First-principles data

With transition-state theory on HSE06-D3(BJ)//r2SCAN+rVV10, we obtain for the reaction O-H* + MoO2Cl2 → O-MoO2Cl* + HCl at a full inhibitor layer of bis(dimethylamino)dimethylsilane (bound by SiMe2(NMe2)2 + H* → SiC4H12N* + C2H7N; 1.7 per nm²), less one molecule per cell, on amorphous HfO2 with 6.7 OH per nm² (1.19 nm² cell, gas at 10 Pa) (remark: not checked against measurements; a lower path may exist; from a constrained structure, not a true saddle; includes a rearrangement of the surface; one patch of a glass that a learned potential made; the top may be a constrained point on the way into the layer; with estimated vibrations) an Arrhenius activation energy of the reaction from the adsorbed state at 400 °C of 0.76 eV, a common logarithm of the forward reaction rate coefficient (per second, from the adsorbed state) at 400 °C of 7.5, a lg(k_rev/s⁻¹), T = 400 °C of 8.9 and a lg of the reactive collision probability at the surface at 400 °C of 0.0.
Calculations on the reaction MoCl5 → MoCl4* + Cl* at a full inhibitor layer of p-toluidine (bound by toluidine → C7H8N* + ½ H2; 5.6 per nm²), less one molecule per cell, on clean TiN(100) surface (10 Pa gas pressure, 1.78 nm² cell) with transition-state theory on rev-vdW-DF2//r2SCAN+rVV10 (remark: not checked against measurements; each molecule is taken to wait as the bound ion; from a constrained structure, not a true saddle; the adsorbed precursor is ionized, so this holds only at about one per cell; the product can fall back, so it assumes a further step that takes 1 s; the top may be a constrained point on the way into the layer; with estimated vibrations) yield a log10 of the net rate per site in s⁻¹ at 250 °C, ignoring competing reactions of -20.8, a log10 of the net rate per site in s⁻¹ at 400 °C, ignoring competing reactions of -19.5 and a log10 of the net rate per site in s⁻¹ at 550 °C, ignoring competing reactions of -18.6.
Calculations on the reaction Hf(OiPr)4 → Hf(OiPr)3* + OiPr* (Hf(OiPr)4 = tetraisopropoxohafnium) at a full inhibitor layer of aniline (bound by aniline → C6H6N* + ½ H2; 2.7 per nm²) on bare W(110) (1.48 nm² cell, gas at 10 Pa) with transition-state theory on optB88-vdW//r2SCAN+rVV10 (remark: not checked against measurements; with estimated vibrations) yield a common logarithm of the forward reaction rate coefficient (per second, from the adsorbed state) at 250 °C of -4.8.
With r2SCAN+rVV10, we obtain for the reaction Ru(acac)3 → Ru(acac)2* + acac* (Ru(acac)3 = tris(acetylacetonato)ruthenium) at a full inhibitor layer of butanethiol (bound by BuSH → C4H9S* + ½ H2; 5.7 per nm²) on clean Ru(0001) (supercell area of 1.57 nm²) (remark: not checked against measurements; a surface atom is drawn up, over an unknown barrier; from a constrained structure, not a true saddle) an energy of the transition state with respect to the separated reactants of 6.35 eV, a surface reaction barrier starting from the adsorbed state of 7.12 eV and a change in transition-state energy due to the inhibitor (inhibited − uninhibited, most favorable site on each) of 10.34 eV.
Calculations on the reaction [C4H10O3P]* + Ru(PhEt)(Et-chd) → [C4H10O3P]Ru(PhEt)* + Et-chd (Ru(PhEt)(Et-chd) = (1-ethyl-1,4-cyclohexadiene)(ethylbenzene)ruthenium) at a full inhibitor layer of butylphosphonic acid (bound by BuPO3H2 + OH* → PC4H10O3* + H2O; 0.7 per nm²) on methylated a-SiO₂ representing SiOCH, with surface densities of 2.8 nm⁻² for Si-CH₃ and 1.4 nm⁻² for OH (10 Pa gas pressure, 1.45 nm² cell) with transition-state theory on optB88-vdW//r2SCAN+rVV10 (remark: not checked against measurements; from a constrained structure, not a true saddle; one patch of a glass that a learned potential made; the constraint may raise the top; the products lie above the transition state; the slab may have a lower form; with estimated vibrations) yield a log10 of the net rate per site in s⁻¹ at 150 °C, ignoring competing reactions of -24.0, a log10 of the net rate per site in s⁻¹ at 250 °C, ignoring competing reactions of -19.1 and a log10 of the net rate per site in s⁻¹ at 350 °C, ignoring competing reactions of -16.3.